First-principles data

Within HSE06 on r2SCAN+rVV10 geometries, a van der Waals heterostructure of monolayer SnSe2 on polar monolayer Ga2Se3 (α-In2Se3 structure) (1×1 on 1×1 unit cells, polar layer strained to match, value with its dipole toward SnSe2 minus value with it pointing away) (remark: not checked against measurements) is found to have a ΔVBO (SnSe2 VBM − polar-layer VBM) of -1.289 eV, a change in conduction band offset (SnSe2 CBM minus polar-layer CBM) of -1.484 eV and a change in the average electrostatic potential at the SnSe2 atoms relative to that at the polar-layer atoms of 1.248 V.

Within HSE06 on r2SCAN+rVV10 geometries, a vertical stack of monolayer GaS (top) and polar monolayer CuInP2S6 (bottom) (√3×√3 on 1×1 cells, rotated by 30°, the polar layer strained to fit, as the polar layer's dipole switches from away from GaS to toward it) (remark: not checked against measurements) is found to have a ΔVBO (GaS VBM − polar-layer VBM) of -0.531 eV, a change in conduction band offset (GaS CBM minus polar-layer CBM) of -0.669 eV and a change in the average electrostatic potential at the GaS atoms relative to that at the polar-layer atoms of 0.592 V.

a vertical stack of monolayer BN (top) and polar monolayer CuInP2Se6 (bottom) (√7×√7 on 1×1 cells, rotated by 19°, the polar layer strained to fit, as the polar layer's dipole switches from away from BN to toward it) was studied in rev-vdW-DF2 with spin-orbit coupling (remark: not checked against measurements), where its ΔVBO (BN VBM − polar-layer VBM) equals -0.278 eV and its change in the average electrostatic potential at the BN atoms relative to that at the polar-layer atoms equals 0.325 V.

a vertical stack of monolayer HfSe2 (top) and polar monolayer CuInP2Se6 (bottom) (√3×√3 on 1×1 cells, rotated by 30°, the polar layer strained to fit, as the polar layer's dipole switches from away from HfSe2 to toward it) was studied in HSE06 on r2SCAN+rVV10 geometries (remark: not checked against measurements), where its ΔVBO (HfSe2 VBM − polar-layer VBM) equals -0.336 eV, its change in conduction band offset (HfSe2 CBM minus polar-layer CBM) equals -0.359 eV and its change in the average electrostatic potential at the HfSe2 atoms relative to that at the polar-layer atoms equals 0.342 V.